We ran rev-vdW-DF2 on Pb4C3Ge (Amm2) and found that its DOS near EF (about ±0.2 eV) is 0.188 states/eV per atom.
When Cd7Sn (P4/mmm) is calculated with PBE, the mean atomic volume is 22.7 Å³ per atom.